[DD-PBE0 + transition-state theory with r2SCAN prefactors] interstitial H in non-crystalline SnO₂, model 2 (156 atoms/cell) (remark: a learned potential made the glass; the activation energy is too high, to judge by measurements on In-Ga-Zn oxides): log10 of the defect's diffusivity in cm²/s (charge +1, at 100 °C) = -22.5, log10 of the defect's diffusivity in cm²/s (charge +1, at 200 °C) = -17.9, log10 of the defect's diffusivity in cm²/s (charge +1, at 300 °C) = -14.9, log10 of the defect's diffusivity in cm²/s (charge +1, at 400 °C) = -12.8
[DD-PBE0 + transition-state theory with r2SCAN prefactors] interstitial H in amorphous In-Hf oxide (In:Hf = 5:1), mean over samples (remark: a learned potential made the glass; the activation energy is too high, to judge by measurements on In-Ga-Zn oxides): log10 of the defect's diffusivity in cm²/s (charge +1, at 100 °C) = -17.9, log10 of the defect's diffusivity in cm²/s (charge +1, at 200 °C) = -14.4, log10 of the defect's diffusivity in cm²/s (charge +1, at 300 °C) = -12.1, log10 of the defect's diffusivity in cm²/s (charge +1, at 400 °C) = -10.4
[HSE06 (relaxed in HSE06) + transition-state theory with r2SCAN prefactors] interstitial hydrogen in amorphous indium gallium zinc oxide (In:Ga:Zn = 1:1:2), model 8 (162 atoms/cell) (remark: a learned potential made the glass; the activation energy is too high, to judge by measurements): log10 of the defect's diffusivity in cm²/s (at 100 °C, Fermi level at the conduction band minimum, with trapping at charge -1) = -15.6, log10 of the defect's diffusivity in cm²/s (at 200 °C, Fermi level at the conduction band minimum, with trapping at charge -1) = -12.7, log10 of the defect's diffusivity in cm²/s (at 300 °C, Fermi level at the conduction band minimum, with trapping at charge -1) = -10.8, log10 of the defect's diffusivity in cm²/s (at 400 °C, Fermi level at the conduction band minimum, with trapping at charge -1) = -9.5
[r2SCAN + transition-state theory] interstitial H in amorphous In2O3 (in cells of 150 atoms), averaged across samples (remark: a learned potential made the glass; the activation energy is too high, to judge by measurements on In-Ga-Zn oxides): log10 of the defect's diffusivity in cm²/s (charge +1, at 100 °C) = -18.5, log10 of the defect's diffusivity in cm²/s (charge +1, at 200 °C) = -14.9, log10 of the defect's diffusivity in cm²/s (charge +1, at 300 °C) = -12.6, log10 of the defect's diffusivity in cm²/s (charge +1, at 400 °C) = -11.0
[HSE06 + transition-state theory with r2SCAN prefactors] interstitial hydrogen in amorphous indium gallium zinc oxide (In:Ga:Zn = 1:2:1), model 8 (171 atoms/cell) (remark: a learned potential made the glass; the activation energy is too high, to judge by measurements): log10 of the defect's diffusivity in cm²/s (charge +1, at 100 °C) = -20.7, log10 of the defect's diffusivity in cm²/s (charge +1, at 200 °C) = -16.5, log10 of the defect's diffusivity in cm²/s (charge +1, at 300 °C) = -13.9, log10 of the defect's diffusivity in cm²/s (charge +1, at 400 °C) = -12.0
[DD-PBE0 + transition-state theory with r2SCAN prefactors] O vacancy in amorphous Ga–Zn–O with a cation ratio Ga:Zn of 1:5, averaged across samples (remark: a learned potential made the glass; not checked against measurements): log10 of the defect's diffusivity in cm²/s (charge +2, at 100 °C) = -22.6
[HISS + transition-state theory with r2SCAN prefactors] hydrogen interstitial defect in a-In-Ga-O, In/Ga = 1/2, model 7 (180 atoms/cell) (remark: a learned potential made the glass; the activation energy is too high, to judge by measurements): log10 of the defect's diffusivity in cm²/s (charge +1, at 300 °C) = -14.0, log10 of the defect's diffusivity in cm²/s (charge +1, at 400 °C) = -12.2
[DD-PBE0 + transition-state theory with r2SCAN prefactors] interstitial H in amorphous In-W-Zn oxide (In:W:Zn = 3:1:2), 155-atom sample no. 2 (remark: a learned potential made the glass; the activation energy is too high, to judge by measurements on In-Ga-Zn oxides): log10 of the defect's diffusivity in cm²/s (charge +1, at 100 °C) = -15.5, log10 of the defect's diffusivity in cm²/s (charge +1, at 200 °C) = -12.6, log10 of the defect's diffusivity in cm²/s (charge +1, at 300 °C) = -10.8, log10 of the defect's diffusivity in cm²/s (charge +1, at 400 °C) = -9.5
[HSE06 (relaxed in HSE06) + transition-state theory with r2SCAN prefactors] hydrogen interstitial defect in a-In-Sn-O, In/Sn = 9/1, model 6 (153 atoms/cell) (remark: a learned potential made the glass; the activation energy is too high, to judge by measurements on In-Ga-Zn oxides): log10 of the defect's diffusivity in cm²/s (charge +1, at 100 °C) = -20.1, log10 of the defect's diffusivity in cm²/s (charge +1, at 200 °C) = -16.1, log10 of the defect's diffusivity in cm²/s (charge +1, at 300 °C) = -13.4, log10 of the defect's diffusivity in cm²/s (charge +1, at 400 °C) = -11.6
[DD-PBE0 + transition-state theory with r2SCAN prefactors] interstitial H in non-crystalline Ga₂O₃, model 8 (180 atoms/cell) (remark: a learned potential made the glass; the activation energy is too high, to judge by measurements): log10 of the defect's diffusivity in cm²/s (charge +1, at 100 °C) = -17.5, log10 of the defect's diffusivity in cm²/s (charge +1, at 200 °C) = -14.2, log10 of the defect's diffusivity in cm²/s (charge +1, at 300 °C) = -12.1, log10 of the defect's diffusivity in cm²/s (charge +1, at 400 °C) = -10.7
[HISS + transition-state theory with r2SCAN prefactors] interstitial H in amorphous Sn-Zn oxide (Sn:Zn = 1:1), 155-atom sample no. 4 (remark: a learned potential made the glass; the activation energy is too high, to judge by measurements on In-Ga-Zn oxides): log10 of the defect's diffusivity in cm²/s (at 200 °C, Fermi level at the conduction band minimum, with trapping at charge -1) = -15.9
[HSE06 + transition-state theory with r2SCAN prefactors] interstitial H in amorphous InGaZnO4 of low density (4.75 g/cm³), 168-atom sample no. 4 (remark: a learned potential made the glass; the activation energy is too high, to judge by measurements): log10 of the defect's diffusivity in cm²/s (at 100 °C, Fermi level at the conduction band minimum, with trapping at charge -1) = -16.1, log10 of the defect's diffusivity in cm²/s (at 200 °C, Fermi level at the conduction band minimum, with trapping at charge -1) = -13.0, log10 of the defect's diffusivity in cm²/s (at 300 °C, Fermi level at the conduction band minimum, with trapping at charge -1) = -11.0, log10 of the defect's diffusivity in cm²/s (at 400 °C, Fermi level at the conduction band minimum, with trapping at charge -1) = -9.7
[r2SCAN + transition-state theory] hydrogen interstitial defect in a-Ga-Zn-O, Ga/Zn = 1/2, model 6 (156 atoms/cell) (remark: a learned potential made the glass; the activation energy is too high, to judge by measurements): log10 of the defect's diffusivity in cm²/s (at 100 °C, Fermi level at the conduction band minimum, with trapping at charge -1) = -14.3, log10 of the defect's diffusivity in cm²/s (at 200 °C, Fermi level at the conduction band minimum, with trapping at charge -1) = -11.6, log10 of the defect's diffusivity in cm²/s (at 300 °C, Fermi level at the conduction band minimum, with trapping at charge -1) = -9.9, log10 of the defect's diffusivity in cm²/s (at 400 °C, Fermi level at the conduction band minimum, with trapping at charge -1) = -8.6
[r2SCAN + transition-state theory] O vacancy in amorphous In–Zn–O with a cation ratio In:Zn of 1:2, model 5 (156 atoms/cell) (remark: a learned potential made the glass; not checked against measurements; corrected for the glass's own relaxation): log10 of the defect's diffusivity in cm²/s (at 200 °C, Fermi level at the conduction band minimum, with trapping at charge 0) = -13.8, log10 of the defect's diffusivity in cm²/s (at 400 °C, Fermi level at the conduction band minimum, with trapping at charge 0) = -9.9
[HSE06 + transition-state theory with r2SCAN prefactors] interstitial H in amorphous In-Ga-Sn-Zn oxide (In:Ga:Sn:Zn = 2:1:1:2), averaged across samples (remark: a learned potential made the glass; the activation energy is too high, to judge by measurements on In-Ga-Zn oxides): log10 of the defect's diffusivity in cm²/s (at 100 °C, Fermi level at the conduction band minimum, with trapping at charge -1) = -18.6, log10 of the defect's diffusivity in cm²/s (at 200 °C, Fermi level at the conduction band minimum, with trapping at charge -1) = -14.9, log10 of the defect's diffusivity in cm²/s (at 300 °C, Fermi level at the conduction band minimum, with trapping at charge -1) = -12.5, log10 of the defect's diffusivity in cm²/s (at 400 °C, Fermi level at the conduction band minimum, with trapping at charge -1) = -10.8
[HISS + transition-state theory with r2SCAN prefactors] interstitial hydrogen in amorphous indium gallium zinc oxide (In:Ga:Zn = 1:1:4), averaged across samples (remark: a learned potential made the glass; the activation energy is too high, to judge by measurements): log10 of the defect's diffusivity in cm²/s (at 100 °C, Fermi level at the conduction band minimum, with trapping at charge -1) = -20.1, log10 of the defect's diffusivity in cm²/s (at 200 °C, Fermi level at the conduction band minimum, with trapping at charge -1) = -16.1